First-principles data

compound, space group, theory, net magnetic moment μ [Bohr magnetons per atom]
Ra2GdNpO6, Fm-3m, r2SCAN+U, 0.90
Ce6B2C3Br3, P2/m, r2SCAN, 0.00
V3Ni12Al, P4/mmm, r2SCAN, 0.00
Rb2NbCl5F, I4mm, r2SCAN+rVV10, 0.00